C2H2/Mo(111); rev-vdW-DF2; shortest C–Mo bond length between adsorbate and surface 2.23 Å; internal C-H bond length of the adsorbate 1.14 Å; C-C bond length of the adsorbed species 1.48 Å